First-principles data

gas-phase protolysis Ru(EtCp)(dmpd) + HCl → Ru(dmpd)Cl + EtCpH, EtCpH: 1-ethylcyclopentadiene, dmpd: 2,4-dimethylpentadienyl
functional: PW6B95-D3(BJ)//ωB97X-D3(BJ)
remark: the same calculation in ωB97M-V missed its lab check on transition metals' reaction enthalpies
molar reaction enthalpy ΔrH at T = 298 K: 147.3 kJ/mol

one Mg atom inserted into a silicon-rich a-SiN:H network containing 13% hydrogen, total cell charge 0, mean over cells of the lowest-energy site
functional: r²SCAN+rVV10 on r²SCAN geometries
remark: not checked against measurements; the glass is a bond-switching model
solution energy with respect to elemental bulk Mg: -0.34 eV
solution energy relative to a free magnesium atom: -2.15 eV